| crystal | space group | system | theory | remark | result |
|---|---|---|---|---|---|
| TiB2 | P6/mmm | interstitial Rh diffusion | PBEsol on r2SCAN geometries | not checked against measurements; may not be converged with the cell's size | dissolution energy of Rh at the rate-limiting saddle point (reference: bulk rhodium) 10.45 eV |
| TaN | P-62m | interstitial Re diffusion | RPBE on r2SCAN geometries | not checked against measurements; may not be converged with the cell's size | dissolution energy of Re at the rate-limiting saddle point (reference: bulk rhenium) 11.16 eV |
| ZrB2 | P6/mmm | interstitial Cr diffusion | optB86b-vdW on r2SCAN geometries | not checked against measurements; may not be converged with the cell's size | dissolution energy of Cr at the rate-limiting saddle point (reference: bulk chromium) 10.33 eV |
| Hf | P6_3/mmc | interstitial Rh diffusion | RPBE on r2SCAN geometries | not checked against measurements | dissolution energy of Rh at the rate-limiting saddle point (reference: bulk rhodium) 1.28 eV |
| MoSi2 | I4/mmm | interstitial Be diffusion | optB86b-vdW on r2SCAN geometries | not checked against measurements; may not be converged with the cell's size | dissolution energy of Be at the rate-limiting saddle point (reference: bulk beryllium) 4.76 eV |